PET-OMat-S (machine-learned potential) run on PdPt2Te3Se3 in P31m, no. 157 (remark: doubtful: it includes the strain energy of another functional's geometry) finished: alloy formation enthalpy from the P-31m parent compounds Pt2PdTe6 and Pt2PdSe6 = 6.465 meV/atom